La3Te2S (space group P-3m1), neutral La vacancy (next to 6 Te), 24-atom cell by vdW-DF-C09 => average DOS within approximately ±0.4 eV of the Fermi level 0.531 states/eV per atom
ZrIr2In (space group I4/mmm), Al substituting for In, 1 in 8 by BLYP => average DOS within approximately ±0.4 eV of the Fermi level 0.267 states/eV per atom
Sr5Ga9 (space group R-3m), Y incorporated on the Sr sublattice (16-fold site), 1 in every 10 substituted by r²SCAN => average DOS within approximately ±0.4 eV of the Fermi level 0.347 states/eV per atom
RuB2 (space group Pmmn), Si substituting for Ru, 1 in 8 by r²SCAN => average DOS within approximately ±0.4 eV of the Fermi level 0.242 states/eV per atom
Ca2LaCu (space group P4mm), Au incorporated on the Cu sublattice, 1 in every 8 substituted by BEEF-vdW => average DOS within approximately ±0.4 eV of the Fermi level 1.193 states/eV per atom
Cr2WMoN4 (space group P3m1), Sn substituting for Cr (site 2 of 4), 25% Sn by LDA => average DOS within approximately ±0.4 eV of the Fermi level 0.599 states/eV per atom, total magnetic moment per cell 0.000 μB, maximum atom-resolved spin moment 0.000 μB, spin polarization near EF 10.14 %
Y2Pt2GaSn2 (space group P1) by r²SCAN => average DOS within approximately ±0.4 eV of the Fermi level 0.386 states/eV per atom, mixing enthalpy with respect to C2/m Y2Pt2Ga3 and C2/m Y2Pt2Sn3 -15.86 meV/atom
Mg2In9Ga (space group P4/mmm), neutral In vacancy (site 3 of 4), 24-atom cell by optB88-vdW => average DOS within approximately ±0.4 eV of the Fermi level 0.445 states/eV per atom